Relaxed structures from a DFT study of interstitial H near the interface of Al2O3 on 4H-SiC(0001)

They can include metastable forms and reference structures, such as a clean host or a free molecule. Learned potentials proposed many of the starting structures, and made any amorphous part.

A periodic cell (Al50C75H5O81Si75, charge +1), relaxed in HSE06:
286
Lattice="11.0974 0 0 -0.4268 11.0892 0 0.2194 0.2714 24.2736" pbc="T T T"
C 8.158 0.809 0.116
C 10.309 3.089 0.235
C 7.292 3.752 0.216
C 4.246 4.45 0.206
C 0.426 8.217 0.208
C 5.576 9.635 0.195
C 0.048 0.109 0.3
C 5.149 1.523 0.325
C 6.465 6.661 0.251
C 3.417 7.522 0.269
C 8.666 8.92 0.279
C 2.573 10.485 0.284
C 2.178 2.345 0.42
C 1.272 5.242 0.377
C 9.442 5.984 0.434
Si 6.467 0.274 0.813
Si 8.587 2.528 0.8
Si 4.717 6.2 0.787
Si 6.879 8.406 0.813
Si 0.43 1.849 0.927
Si 5.582 3.276 0.851
Si 7.714 5.452 0.918
Si 1.69 7.022 0.87
Si 3.907 9.214 0.908
Si 0.857 9.906 0.894
Si 8.985 10.693 0.857
Si 3.469 1.078 1.003
Si 2.607 4.063 1.044
Si 9.902 7.703 0.997
Si 10.686 4.747 1.064
C 6.452 0.301 2.729
C 8.581 2.524 2.731
C 4.716 6.229 2.718
C 6.891 8.441 2.725
C 3.453 1.061 2.841
C 0.468 1.808 2.808
C 5.582 3.272 2.755
C 7.715 5.47 2.798
C 1.734 6.97 2.776
C 9.867 7.707 2.849
C 3.873 9.206 2.78
C 0.896 9.928 2.782
C 9.007 10.675 2.757
C 2.597 4.03 2.878
C 10.701 4.744 2.894
Si 1.736 0.559 3.431
Si 9.847 1.305 3.408
Si 6.874 2.031 3.369
Si 3.896 2.791 3.448
Si 8.979 4.235 3.44
Si 6 4.997 3.394
Si 3.029 5.765 3.43
Si 8.145 7.204 3.412
Si 5.169 7.95 3.365
Si 2.169 8.692 3.413
Si 10.281 9.443 3.421
Si 7.301 10.165 3.379
Si 4.327 10.912 3.417
Si 0.889 3.515 3.482
Si 0.045 6.48 3.466
C 1.742 0.551 5.316
C 9.851 1.299 5.305
C 6.865 2.028 5.277
C 3.886 2.775 5.327
C 8.991 4.242 5.325
C 6.004 4.992 5.291
C 3.027 5.741 5.319
C 0.04 6.469 5.34
C 8.142 7.205 5.302
C 5.16 7.945 5.272
C 2.17 8.682 5.304
C 10.28 9.436 5.307
C 7.294 10.16 5.278
C 4.311 10.903 5.302
C 0.894 3.509 5.352
Si 6.445 0.302 5.911
Si 3.454 1.044 5.928
Si 0.464 1.78 5.943
Si 8.562 2.519 5.931
Si 5.598 3.267 5.924
Si 2.606 4.01 5.947
Si 7.712 5.482 5.927
Si 4.736 6.225 5.925
Si 1.745 6.961 5.948
Si 9.849 7.707 5.928
Si 6.863 8.438 5.912
Si 3.881 9.174 5.917
Si 0.892 9.911 5.931
Si 8.994 10.66 5.92
Si 10.702 4.741 5.952
C 6.434 0.292 7.797
C 3.453 1.04 7.811
C 0.47 1.773 7.825
C 8.559 2.516 7.82
C 5.601 3.264 7.811
C 2.606 3.998 7.833
C 10.703 4.735 7.835
C 7.72 5.483 7.811
C 4.735 6.215 7.813
C 1.74 6.943 7.83
C 9.848 7.703 7.807
C 6.858 8.432 7.799
C 3.871 9.167 7.809
C 0.893 9.895 7.814
C 8.992 10.655 7.806
Si 8.129 0.787 8.435
Si 5.166 1.534 8.422
Si 10.271 2.999 8.435
Si 4.319 4.487 8.447
Si 9.424 5.985 8.447
Si 6.442 6.708 8.446
Si 3.447 7.437 8.439
Si 8.561 8.927 8.434
Si 5.579 9.655 8.437
Si 2.594 10.408 8.441
Si 10.711 11.127 8.425
Si 2.183 2.271 8.452
Si 7.299 3.771 8.459
Si 1.318 5.216 8.467
Si 0.455 8.168 8.452
C 8.109 0.777 10.336
C 5.169 1.538 10.296
C 10.263 2.981 10.313
C 4.325 4.471 10.347
C 9.436 5.998 10.324
C 6.443 6.703 10.332
C 3.431 7.417 10.327
C 8.55 8.931 10.319
C 5.557 9.639 10.334
C 2.587 10.412 10.345
C 10.716 11.107 10.304
C 2.192 2.267 10.368
C 7.311 3.788 10.379
C 1.317 5.187 10.376
C 0.457 8.146 10.353
Si 6.393 0.27 10.946
Si 0.463 1.751 10.886
Si 8.553 2.501 10.898
Si 5.617 3.245 10.941
Si 10.672 4.72 10.939
Si 4.742 6.209 10.934
Si 3.843 9.134 10.908
Si 0.886 9.868 10.935
Si 8.991 10.651 10.883
Si 3.485 1.048 10.952
Si 2.624 3.988 10.964
Si 7.755 5.536 11.013
Si 1.736 6.902 10.965
Si 9.828 7.718 10.97
Si 6.839 8.423 10.972
H 0.469 1.69 12.363
H 4.71 6.2 12.427
O 10.542 4.675 12.522
O 9.107 10.728 12.522
O 6.189 0.241 12.579
O 3.66 1.11 12.634
O 8.486 2.451 12.568
O 5.63 3.133 12.614
O 2.805 3.993 12.646
O 7.917 5.738 12.641
O 1.825 6.854 12.628
O 6.858 8.332 12.59
O 3.687 9.184 12.551
O 0.838 9.653 12.584
O 9.676 7.917 12.652
Al 4.214 10.724 13.384
Al 8.051 7.382 13.472
Al 4.037 2.844 13.6
Al 10.207 9.469 13.633
Al 9.635 1.065 13.701
Al 9.411 4.04 13.682
Al 1.979 8.455 13.659
Al 6.945 2.323 13.793
Al 2.608 5.407 13.928
O 10.397 2.603 14.14
O 10.538 11.121 14.379
O 7.992 0.907 14.49
O 2.703 10.126 14.541
O 7.798 3.743 14.609
O 8.427 9.151 14.563
O 5.248 1.917 14.677
O 3.988 4.372 14.739
O 2.904 7.079 14.715
O 2.108 1.737 14.811
O 0.412 8.695 14.763
O 5.229 10.138 14.822
Al 7.032 10.351 14.796
Al 1.159 11.12 14.841
O 1.32 4.566 14.966
Al 0.769 2.829 15.056
O 9.834 5.158 15.076
O 7.795 6.847 15.205
Al 8.051 5.131 15.725
Al 3.92 9.544 15.933
Al 0.201 5.497 15.993
Al 8.161 8.378 16.248
Al 4.902 1.421 16.3
Al 4.497 4.411 16.425
Al 2.897 7.16 16.477
O 11.032 2.391 16.626
O 1.032 6.894 16.65
Al 0.433 8.633 16.606
O 7.224 9.965 16.58
O 0.699 10.722 16.576
O 6.289 4.392 16.785
O 4.596 7.977 16.79
O 2.386 8.893 16.79
O 3.662 11.072 16.884
O 4.118 2.795 17.145
O 9.732 8.528 17.093
O 6.413 1.408 17.199
O 8.936 5.088 17.332
O 3.3 5.54 17.269
Al 0.377 0.978 17.595
O 0.394 4.713 17.655
O 7.339 7.469 17.695
Al 2.086 10.482 17.744
Al 6.91 3.041 17.816
Al 10.107 3.562 17.751
Al 6.601 10.948 17.901
O 8.593 2.676 18.173
Al 5.696 7.909 18.191
O 2.021 1.123 18.299
Al 1.921 5.218 18.42
Al 8.675 6.5 18.369
Al 3.356 2.192 18.606
O 0.627 9.038 18.57
O 9.879 11.146 18.575
O 5.536 9.681 18.701
Al 9.939 9.156 18.93
O 10.764 2.523 19.162
O 2.427 3.601 19.228
Al 9.265 1.365 19.347
O 2.733 10.064 19.303
O 7.685 0.551 19.358
O 6.138 3.559 19.437
O 9.823 7.303 19.418
O 4.67 1.252 19.547
O 5.408 6.577 19.527
H 7.81 10.174 19.641
O 1.736 6.48 19.689
O 8.229 9.276 19.692
Al 4.34 10.491 19.721
O 8.16 5.549 19.771
Al 1.831 8.474 19.802
Al 6.494 5.231 19.976
Al 1.054 2.881 20.125
Al 5.696 2.296 20.632
O 3.459 8.227 20.556
Al 9.446 6.325 20.928
O 1.512 1.393 21.033
O 10.254 9.729 21.041
Al 4.44 6.961 21.078
O 9.618 1.198 21.2
O 0.676 4.217 21.183
Al 1.495 5.864 21.426
Al 11.146 0.31 21.522
O 1.419 9.07 21.506
Al 8.568 9.181 21.495
O 4.544 10.36 21.469
O 3.41 5.55 21.617
O 4.275 2.664 21.666
O 11.028 6.867 21.738
O 7.135 2.35 21.773
O 6.464 5.19 21.796
O 8.308 7.402 21.764
O 5.757 7.913 21.88
O 9.256 4.699 22.014
O 7.297 10.376 21.973
Al 3.056 9.359 22.051
Al 2.862 1.468 22.22
Al 8.242 0.969 22.367
Al 7.662 3.985 22.526
Al 0.022 8.559 22.521
Al 5.783 9.625 22.511
Al 6.894 6.809 22.608
Al 3.812 4.155 22.686
Al 10.846 4.227 22.748
O 3.536 8.06 23.124
O 2.757 10.98 23.054
O 0.457 0.459 23.162
O 2.514 2.86 23.239
O 1.241 5.273 23.228
O 9.375 9.18 23.166
H 5.335 1.782 23.507
H 9.713 6.299 23.62

A periodic cell (Al50C75H5O81Si75, net moment 1 μB), relaxed in HSE06:
286
Lattice="11.0974 0 0 -0.4268 11.0892 0 0.2194 0.2714 24.2736" pbc="T T T"
C 8.161 0.808 0.149
C 7.286 3.745 0.236
C 4.253 4.431 0.189
C 6.442 6.673 0.207
C 0.419 8.2 0.192
C 5.575 9.658 0.222
C 0.043 0.082 0.306
C 5.154 1.52 0.339
C 10.284 3.061 0.269
C 3.43 7.514 0.326
C 8.656 8.912 0.27
C 2.576 10.467 0.283
C 2.189 2.321 0.383
C 1.238 5.221 0.39
C 9.429 5.974 0.435
Si 6.472 0.283 0.84
Si 8.571 2.521 0.83
Si 4.717 6.184 0.791
Si 6.872 8.404 0.803
Si 0.436 1.828 0.908
Si 5.58 3.273 0.864
Si 7.694 5.459 0.898
Si 1.685 7.008 0.866
Si 3.907 9.211 0.934
Si 0.86 9.888 0.887
Si 8.983 10.68 0.869
Si 3.469 1.064 0.998
Si 2.605 4.045 1.001
Si 9.894 7.695 0.987
Si 10.665 4.734 1.08
C 6.455 0.304 2.749
C 4.723 6.219 2.724
C 6.889 8.439 2.722
C 3.456 1.056 2.84
C 0.473 1.801 2.795
C 8.576 2.523 2.751
C 5.583 3.27 2.767
C 7.708 5.476 2.79
C 1.734 6.965 2.776
C 9.868 7.705 2.844
C 3.88 9.21 2.802
C 0.901 9.919 2.78
C 9.008 10.668 2.765
C 2.595 4.024 2.85
C 10.691 4.739 2.905
Si 1.74 0.553 3.425
Si 9.851 1.303 3.407
Si 6.872 2.032 3.386
Si 3.892 2.79 3.441
Si 8.971 4.238 3.444
Si 6.001 4.996 3.4
Si 3.031 5.757 3.419
Si 8.145 7.204 3.409
Si 5.171 7.946 3.369
Si 2.174 8.688 3.417
Si 10.286 9.438 3.42
Si 7.302 10.162 3.386
Si 4.33 10.913 3.43
Si 0.891 3.511 3.469
Si 0.045 6.478 3.465
C 1.749 0.554 5.311
C 9.858 1.302 5.303
C 6.87 2.031 5.288
C 3.889 2.779 5.322
C 0.9 3.509 5.341
C 8.991 4.247 5.327
C 6.01 4.997 5.295
C 3.033 5.742 5.311
C 0.048 6.473 5.339
C 8.148 7.211 5.301
C 5.168 7.948 5.276
C 2.179 8.686 5.308
C 10.289 9.439 5.306
C 7.3 10.162 5.284
C 4.317 10.909 5.311
Si 6.451 0.305 5.919
Si 3.459 1.049 5.928
Si 0.47 1.783 5.939
Si 8.569 2.523 5.933
Si 5.602 3.272 5.924
Si 2.61 4.013 5.94
Si 10.708 4.743 5.945
Si 7.717 5.489 5.928
Si 4.741 6.231 5.926
Si 1.755 6.964 5.946
Si 9.857 7.71 5.927
Si 6.869 8.441 5.92
Si 3.891 9.179 5.924
Si 0.901 9.917 5.931
Si 9.003 10.664 5.92
C 6.445 0.3 7.802
C 3.462 1.049 7.808
C 0.479 1.78 7.819
C 8.569 2.523 7.818
C 5.609 3.275 7.809
C 2.614 4.007 7.823
C 10.714 4.74 7.824
C 7.731 5.493 7.807
C 4.746 6.229 7.814
C 1.757 6.954 7.827
C 9.861 7.711 7.802
C 6.869 8.441 7.806
C 3.888 9.18 7.817
C 0.908 9.909 7.812
C 9.005 10.663 7.803
Si 8.14 0.793 8.438
Si 5.176 1.545 8.421
Si 2.191 2.28 8.444
Si 10.282 3.006 8.433
Si 4.326 4.502 8.437
Si 9.437 5.991 8.441
Si 0.472 8.182 8.443
Si 8.575 8.936 8.435
Si 2.61 10.418 8.447
Si 10.722 11.136 8.429
Si 7.312 3.783 8.454
Si 1.326 5.228 8.457
Si 6.456 6.716 8.454
Si 3.463 7.455 8.451
Si 5.596 9.667 8.458
C 8.122 0.785 10.332
C 5.179 1.556 10.289
C 10.274 2.99 10.31
C 4.331 4.494 10.329
C 9.458 6.005 10.309
C 6.465 6.711 10.337
C 3.456 7.449 10.345
C 0.484 8.168 10.332
C 8.573 8.942 10.31
C 2.612 10.43 10.349
C 10.73 11.121 10.309
C 2.2 2.284 10.35
C 7.327 3.804 10.367
C 1.327 5.207 10.36
C 5.588 9.66 10.364
Si 3.492 1.071 10.947
Si 0.476 1.765 10.892
Si 8.56 2.507 10.89
Si 5.627 3.271 10.909
Si 2.628 4.007 10.934
Si 10.686 4.728 10.937
Si 4.763 6.225 10.938
Si 9.86 7.726 10.945
Si 3.878 9.171 10.947
Si 0.909 9.886 10.935
Si 9.002 10.658 10.898
Si 6.407 0.302 10.969
Si 7.786 5.551 11.027
Si 1.752 6.924 10.95
Si 6.878 8.427 10.995
H 0.502 1.716 12.367
H 4.729 6.198 12.428
O 10.567 4.653 12.519
O 9.095 10.732 12.532
O 6.188 0.365 12.602
O 3.643 1.163 12.624
O 8.453 2.441 12.551
O 5.625 3.192 12.579
O 2.789 4.015 12.613
O 1.835 6.878 12.61
O 9.763 7.896 12.595
O 6.924 8.298 12.593
O 3.755 9.265 12.601
O 0.895 9.689 12.578
O 7.994 5.724 12.651
Al 4.044 2.907 13.532
Al 8.127 7.422 13.54
Al 4.257 10.849 13.465
Al 2.043 8.489 13.632
Al 9.58 1.025 13.749
Al 6.915 2.34 13.729
Al 9.368 4.062 13.656
Al 10.191 9.43 13.657
Al 2.569 5.407 13.907
O 10.344 2.593 14.136
O 10.488 11.1 14.415
O 7.973 1.018 14.588
O 5.15 1.952 14.619
O 7.748 3.755 14.559
O 8.743 8.889 14.598
O 2.736 10.14 14.586
O 3.949 4.382 14.7
O 2.899 7.07 14.684
O 0.516 8.776 14.74
O 2.035 1.639 14.883
O 1.283 4.527 14.935
Al 1.099 11.018 14.873
Al 0.726 2.771 15.05
O 9.772 5.179 15.057
O 5.158 10.501 15.133
O 7.67 6.807 15.223
Al 7.95 5.113 15.702
Al 6.709 11.187 15.783
Al 0.154 5.478 15.933
Al 3.828 9.626 16.033
Al 4.76 1.356 16.225
Al 8.224 8.38 16.205
Al 4.467 4.356 16.379
Al 2.866 7.153 16.433
Al 0.42 8.609 16.547
O 11.004 2.361 16.637
O 0.998 6.874 16.574
O 0.606 10.628 16.634
O 6.241 4.348 16.714
O 4.553 8.044 16.724
O 2.323 8.859 16.834
O 6.411 1.378 16.883
O 7.433 10.02 16.872
O 3.48 11.11 17.021
O 4.04 2.75 17.11
O 9.787 8.487 17.132
O 3.26 5.505 17.198
O 8.844 5.011 17.321
Al 0.249 0.905 17.567
O 0.328 4.702 17.59
Al 6.871 2.942 17.688
Al 10.041 3.537 17.715
O 7.355 7.492 17.659
Al 1.954 10.399 17.867
O 8.55 2.59 18.048
Al 5.68 7.861 18.074
Al 1.891 5.064 18.299
O 1.864 1.025 18.402
Al 8.525 6.373 18.379
O 9.646 11.247 18.537
Al 3.284 2.071 18.557
O 0.643 8.998 18.707
Al 7.253 10.318 18.67
O 5.636 9.522 18.834
Al 9.951 8.902 18.951
O 10.636 2.635 19.221
O 2.338 3.503 19.162
O 5.295 6.516 19.217
O 6.191 3.42 19.331
O 2.829 9.901 19.312
Al 9.165 1.476 19.394
O 9.794 7.1 19.369
O 4.618 1.185 19.469
O 7.421 0.793 19.554
O 1.98 6.325 19.635
O 8.29 9.281 19.631
Al 4.407 10.491 19.642
O 7.938 5.544 19.802
Al 1.919 8.436 19.866
Al 6.245 5.119 19.973
Al 0.993 2.82 20.136
Al 3.795 6.255 20.28
Al 5.911 2.072 20.463
O 3.556 7.963 20.662
Al 9.34 6.253 20.925
O 1.526 1.352 21.052
O 10.278 9.674 21.059
O 9.656 1.204 21.214
O 0.584 4.13 21.223
H 5.065 8.04 21.256
Al 8.534 9.199 21.447
O 4.529 10.334 21.419
Al 11.158 0.277 21.522
Al 1.365 5.735 21.542
O 1.486 8.992 21.529
O 4.416 2.516 21.627
O 3.127 5.343 21.692
O 11.007 6.851 21.653
O 8.28 7.405 21.745
O 7.2 2.365 21.799
O 6.418 5.182 21.847
O 5.899 8.153 21.776
O 9.204 4.689 22.017
O 7.333 10.453 21.982
Al 3.123 9.265 22.082
Al 2.984 1.414 22.155
Al 8.298 1.019 22.4
Al 7.603 3.995 22.54
Al 6.802 6.826 22.534
Al 0.003 8.545 22.491
Al 5.808 9.79 22.545
Al 3.927 4.045 22.624
Al 10.748 4.144 22.776
O 2.79 10.929 23.055
O 0.413 0.376 23.168
O 2.595 2.791 23.203
O 3.667 8.087 23.206
O 9.345 9.153 23.156
O 1.06 5.256 23.283
H 5.358 1.786 23.519
H 9.708 6.287 23.621

A periodic cell (Al50C75H5O81Si75, charge -1), relaxed in HSE06:
286
Lattice="11.0974 0 0 -0.4268 11.0892 0 0.2194 0.2714 24.2736" pbc="T T T"
C 8.166 0.814 0.134
C 10.331 3.137 0.238
C 7.315 3.77 0.212
C 4.287 4.493 0.178
C 6.457 6.706 0.176
C 0.422 8.236 0.199
C 5.574 9.67 0.231
C 0.018 0.171 0.285
C 5.175 1.565 0.345
C 3.442 7.605 0.337
C 8.663 8.952 0.261
C 2.6 10.558 0.321
C 2.226 2.398 0.368
C 1.291 5.295 0.367
C 9.45 6.021 0.422
Si 6.48 0.3 0.818
Si 8.611 2.547 0.786
Si 4.734 6.246 0.768
Si 6.878 8.447 0.788
Si 0.857 9.959 0.829
Si 0.463 1.896 0.888
Si 5.609 3.316 0.85
Si 7.716 5.492 0.867
Si 1.697 7.072 0.857
Si 8.989 10.721 0.883
Si 3.49 1.139 1.016
Si 2.638 4.113 0.992
Si 9.905 7.739 0.984
Si 3.916 9.286 0.964
Si 10.704 4.79 1.054
C 6.464 0.342 2.744
C 8.6 2.56 2.725
C 4.732 6.274 2.71
C 6.9 8.474 2.719
C 0.901 9.979 2.75
C 0.493 1.856 2.787
C 5.601 3.317 2.759
C 2.616 4.078 2.847
C 7.724 5.516 2.77
C 1.753 7.021 2.771
C 9.876 7.748 2.842
C 3.888 9.269 2.829
C 9.01 10.704 2.777
C 3.471 1.118 2.856
C 10.717 4.791 2.887
Si 1.751 0.605 3.414
Si 9.868 1.344 3.392
Si 6.891 2.072 3.366
Si 3.909 2.845 3.442
Si 8.992 4.278 3.417
Si 6.015 5.044 3.383
Si 3.044 5.81 3.412
Si 8.155 7.243 3.4
Si 5.18 7.997 3.366
Si 2.178 8.748 3.407
Si 10.296 9.484 3.411
Si 7.306 10.2 3.383
Si 4.343 10.969 3.436
Si 0.91 3.56 3.459
Si 0.061 6.526 3.454
C 1.757 0.593 5.306
C 9.869 1.34 5.295
C 6.882 2.072 5.277
C 3.9 2.824 5.325
C 0.912 3.55 5.337
C 9.005 4.285 5.31
C 6.02 5.038 5.285
C 3.042 5.786 5.309
C 0.059 6.512 5.333
C 8.157 7.246 5.296
C 5.175 7.987 5.277
C 2.182 8.73 5.305
C 10.299 9.476 5.302
C 7.306 10.198 5.284
C 4.327 10.954 5.317
Si 6.462 0.346 5.914
Si 3.467 1.091 5.926
Si 0.48 1.821 5.932
Si 8.58 2.562 5.92
Si 5.614 3.312 5.917
Si 2.619 4.056 5.939
Si 10.719 4.782 5.936
Si 7.728 5.524 5.918
Si 4.75 6.27 5.922
Si 1.763 7.006 5.943
Si 9.866 7.747 5.92
Si 6.878 8.477 5.914
Si 3.897 9.22 5.918
Si 0.906 9.957 5.929
Si 9.012 10.7 5.912
C 6.453 0.336 7.797
C 3.466 1.081 7.808
C 0.485 1.811 7.816
C 8.576 2.555 7.81
C 5.615 3.307 7.806
C 2.618 4.042 7.826
C 10.72 4.772 7.821
C 7.737 5.521 7.802
C 4.749 6.26 7.811
C 1.761 6.988 7.83
C 9.866 7.74 7.799
C 6.875 8.473 7.801
C 3.894 9.213 7.815
C 0.911 9.942 7.811
C 9.013 10.694 7.8
Si 8.149 0.824 8.43
Si 5.18 1.576 8.416
Si 2.195 2.312 8.441
Si 10.288 3.037 8.426
Si 4.331 4.532 8.44
Si 9.442 6.019 8.44
Si 6.46 6.746 8.445
Si 0.473 8.216 8.445
Si 8.58 8.964 8.431
Si 2.611 10.446 8.447
Si 10.728 11.166 8.434
Si 7.316 3.811 8.452
Si 1.329 5.26 8.462
Si 3.469 7.489 8.452
Si 5.604 9.702 8.45
C 8.132 0.808 10.323
C 5.179 1.578 10.286
C 2.203 2.308 10.348
C 10.277 3.011 10.301
C 4.333 4.518 10.337
C 9.455 6.023 10.313
C 6.462 6.735 10.323
C 3.46 7.481 10.348
C 0.476 8.197 10.334
C 8.575 8.96 10.307
C 2.609 10.448 10.348
C 10.734 11.142 10.32
C 7.325 3.819 10.37
C 1.324 5.233 10.372
C 5.601 9.695 10.354
Si 3.489 1.083 10.937
Si 0.479 1.789 10.893
Si 8.568 2.525 10.885
Si 5.624 3.288 10.921
Si 2.629 4.028 10.94
Si 10.678 4.743 10.947
Si 4.764 6.255 10.939
Si 3.895 9.208 10.949
Si 9.005 10.672 10.898
Si 6.419 0.334 10.962
Si 7.774 5.57 11.02
Si 1.748 6.961 10.951
Si 9.854 7.743 10.951
Si 6.876 8.448 10.988
Si 0.911 9.903 10.965
H 0.508 1.749 12.367
H 4.742 6.226 12.428
O 8.461 2.429 12.546
O 10.526 4.621 12.524
O 9.075 10.711 12.533
O 6.227 0.44 12.607
O 3.631 1.155 12.613
O 5.613 3.169 12.593
O 2.793 3.999 12.622
O 7.937 5.738 12.639
O 1.796 6.924 12.596
O 9.732 7.886 12.603
O 6.905 8.309 12.585
O 3.839 9.327 12.585
O 0.9 9.692 12.611
Al 4.04 2.835 13.531
Al 8.065 7.384 13.548
Al 4.284 10.864 13.486
Al 6.908 2.242 13.688
Al 9.363 3.967 13.67
Al 1.963 8.415 13.686
Al 10.116 9.364 13.705
Al 9.57 0.955 13.779
Al 2.563 5.276 13.985
O 10.341 2.513 14.154
O 10.438 11.014 14.458
O 7.961 0.95 14.596
O 5.088 1.798 14.606
O 7.724 3.677 14.552
O 8.655 8.833 14.622
O 2.712 10.003 14.611
O 3.935 4.254 14.741
O 2.851 6.941 14.698
O 0.452 8.702 14.769
O 2.001 1.507 14.904
Al 1.066 10.883 14.875
O 1.258 4.405 14.957
Al 0.71 2.65 15.101
O 9.749 5.097 15.053
O 5.148 10.406 15.126
O 7.629 6.724 15.227
Al 7.942 5.032 15.706
Al 6.689 11.101 15.775
Al 0.122 5.365 15.956
Al 3.837 9.486 16.04
Al 4.725 1.236 16.247
Al 8.127 8.282 16.238
Al 4.442 4.234 16.428
Al 2.851 7.027 16.457
O 0.958 6.773 16.563
Al 0.343 8.496 16.613
O 0.597 10.511 16.629
O 10.973 2.236 16.672
O 6.216 4.231 16.736
O 4.561 7.88 16.695
O 6.388 1.286 16.878
O 2.328 8.727 16.867
O 7.348 9.925 16.885
O 4.012 2.621 17.141
O 9.687 8.363 17.145
O 3.494 10.96 17.056
O 3.238 5.381 17.214
O 8.831 4.927 17.324
Al 0.257 0.777 17.57
O 0.317 4.565 17.576
Al 6.873 2.833 17.697
O 7.246 7.344 17.697
Al 10.029 3.428 17.777
Al 1.931 10.276 17.875
O 8.545 2.462 18.081
Al 5.551 7.658 18.173
Al 1.865 4.96 18.341
O 1.861 0.895 18.399
Al 8.561 6.338 18.369
O 9.674 11.097 18.532
Al 3.241 1.97 18.605
O 0.59 8.871 18.603
Al 7.076 10.212 18.664
O 5.497 9.388 18.846
Al 9.885 8.933 19.027
H 3.637 7.602 19.129
O 2.328 3.405 19.177
O 10.614 2.552 19.304
O 6.174 3.344 19.34
Al 9.184 1.304 19.431
O 9.759 7.109 19.391
O 2.705 9.747 19.377
O 7.332 0.712 19.544
O 4.572 1.085 19.524
O 1.659 6.23 19.535
O 5.372 6.298 19.453
Al 1.968 8.06 19.488
O 8.132 9.21 19.585
Al 4.276 10.38 19.651
O 8.093 5.399 19.797
Al 6.439 4.991 19.977
Al 0.975 2.82 20.217
Al 5.971 1.952 20.454
Al 4.171 6.915 20.761
Al 9.38 6.258 20.94
O 10.128 9.468 20.914
O 1.581 1.378 21.096
O 9.637 0.877 21.158
O 0.709 4.227 21.213
O 2.54 7.785 21.213
Al 1.55 5.954 21.413
Al 8.401 9.137 21.394
O 4.32 10.095 21.383
O 3.445 5.418 21.505
O 4.494 2.556 21.611
Al -0.195 11.116 21.576
O 10.997 6.894 21.695
O 8.168 7.347 21.706
O 5.498 7.734 21.721
O 7.282 2.261 21.775
O 6.419 5.014 21.805
O 1.083 9.812 21.945
O 9.268 4.689 22.034
O 7.1 10.241 21.992
Al 3.046 1.522 22.149
Al 2.765 9.434 22.149
Al 8.298 0.803 22.381
Al 7.695 3.895 22.519
Al 6.717 6.723 22.489
Al -0.103 8.547 22.497
Al 4.025 4.116 22.585
Al 5.507 9.435 22.562
Al 10.886 4.268 22.745
O 9.306 9.174 23.125
O 2.903 11.13 23.129
O 11.142 0.655 23.177
O 2.66 2.897 23.192
O 1.239 5.36 23.226
O 3.737 8.496 23.293
H 5.363 1.821 23.526
H 9.729 6.335 23.608
